* CpH adsorbed on Si-terminated Mo3Si(110): detailed balance with unit sticking on rev-vdW-DF2 (remark: this method missed its lab check on binding energies) common logarithm of the desorption rate coefficient k_des in s⁻¹ at 200 °C 4.8, common logarithm of the desorption rate coefficient k_des in s⁻¹ at 300 °C 7.1, common logarithm of the desorption rate coefficient k_des in s⁻¹ at 400 °C 8.8
* native oxide of molybdenum, modeled as amorphous MoO3 with 4.1 OH per nm², reaction Ru(C6H6)(chd) → Ru(C6H6)* + chd (Ru(C6H6)(chd) = (benzene)(1,3-cyclohexadiene)ruthenium), 1.46 nm² cell: rev-vdW-DF2//r²SCAN+rVV10 (remark: r2SCAN+rVV10 missed its lab check on barriers; a lower path may exist; from a constrained structure, not a true saddle; one patch of a glass that a learned potential made) ΔE‡ (from the adsorbed state) 1.72 eV, ETS − E(separated reactants) 0.26 eV
* cubic Al in Fm-3m, #225, isolated [100] nanowire with a diameter of 0.55 nm, made, 6 atoms per repeat: PBEsol on rescaled r²SCAN geometries (remark: partly reconstructed from the ideal cut) g(EF), electronic density of states per atom at the Fermi level 0.354 states/(eV atom)
* gaseous InMe2(iBu), name: isobutyldimethylindium: binary-encounter-Bethe (BEB) theory on Hartree-Fock orbitals with an ωB97M-V threshold (remark: not checked against measurements) peak value of the total electron ionisation cross-section Q_ion 21.0 Å², energy of the electron-impact ionisation cross-section maximum 74 eV